Crystal; Space group; Method; Average of the 4 shortest interatomic distances from the Be site [angstrom]
Pb3Be3S2Se4; Cm; r2SCAN meta-GGA; 2.279
BeHgZn2S3Se; Cm; HSE06 hybrid DFT; 2.224
PbSnBeSe3; P21/m; HSE06 hybrid DFT; 2.289
Mg3CdBeSeTe4; Cm; DFT (PBEsol); 2.437